Computed values

* Sr4Cu3Mn2O4Se4 [C222]: r2SCAN average QTAIM charge of Sr 1.52 e, average QTAIM charge of Cu 0.33 e, average QTAIM charge of Mn 1.49 e, average QTAIM charge of O -1.39 e, average QTAIM charge of Se -1.12 e
* alumina [Pm, no. 6]: r2SCAN E_above_hull 114 meV per atom, cohesive energy per atom 6.34 eV per atom, mass per unit volume 3.05 g/cm3 [experiment: Al2O3 (phase not stated): cohesive energy 3076 kJ/mol (298 K, enthalpy of atomisation at 298.15 K), density 3.97 g/cm³ (fibre)]
* Rb3IO4 [Imm2]: HSE06 computed E_gap 3.57 eV
* CrAmTeO6 [P-31c, no. 163]: r2SCAN+U average QTAIM charge of Cr 1.89 e, average QTAIM charge of Am 2.25 e, average QTAIM charge of Te 3.41 e, average QTAIM charge of O -1.26 e
* ErMoB4 [Pbam, no. 55]: r2SCAN shortest B–B distance 1.75 Å, distance between the nearest molybdenum and boron atoms 2.35 Å, distance between the nearest erbium and boron atoms 2.65 Å
* C13H7ClF3NO2S [P-1, no. 2]: r2SCAN+rVV10 average QTAIM charge of C 0.15 e, average QTAIM charge of H 0.10 e, average QTAIM charge of O -0.49 e, average QTAIM charge of N 0.33 e, average QTAIM charge of S 0.27 e, average QTAIM charge of Cl -0.23 e
* chromium dinitride [P63/mmc, no. 194]: r2SCAN electron effective mass in the ab plane 1.2 m_e, electron effective mass along c 4.4 m_e
* RbAgAuCl6 [P1, no. 1]: HSE06 largest sphere-integrated Ag moment magnitude 0.38 μB, largest sphere-integrated Cl moment magnitude 0.21 μB
* SrPdZnGa2 [I-4m2, no. 119]: r2SCAN mass per unit volume 6.55 g/cm3, B 68.7 GPa
* C7H8ClNO3S [Cc, no. 9]: r2SCAN+rVV10 energy separation between the two highest valence bands 0.00 eV
* Li5Au6Sn [Immm]: r2SCAN average QTAIM charge of Li 0.87 e, average QTAIM charge of Au -0.82 e, average QTAIM charge of Sn 0.59 e
* Ir3Se8 [R-3, no. 148]: r2SCAN stiffness coefficient c11 175 GPa, stiffness coefficient c12 50.9 GPa, stiffness coefficient c13 66.5 GPa, stiffness coefficient c33 150 GPa, stiffness coefficient c44 81.1 GPa, stiffness coefficient c14 17.0 GPa